{"formula": "LaNiSi", "sg": "P4/nmm, tetragonal", "xc": "DFT (r2SCAN)", "volume [Å³ per atom]": 20.2}
{"formula": "Rh4As2P3Te3", "sg": "P1, triclinic", "xc": "DFT (r2SCAN)", "volume [Å³ per atom]": 18.4}
{"formula": "L21 Co2FeSi", "xc": "DFT (r2SCAN)", "volume [Å³ per atom]": 11.0}
{"formula": "ThGe(PO4)2", "sg": "P-1, triclinic", "xc": "DFT (r2SCAN)", "volume [Å³ per atom]": 12.8}
{"formula": "V2Mo5S13", "sg": "R3, rhombohedral", "xc": "DFT-LDA", "volume [Å³ per atom]": 16.3}
{"formula": "BaYPb", "sg": "P4/nmm, tetragonal", "xc": "DFT (PBE)", "volume [Å³ per atom]": 38.8}
{"formula": "ThSF2", "sg": "Cmcm", "xc": "DFT (r2SCAN)", "volume [Å³ per atom]": 16.6}
{"formula": "BaPdH2", "sg": "P4/mmm, tetragonal", "xc": "DFT (r2SCAN)", "volume [Å³ per atom]": 15.4}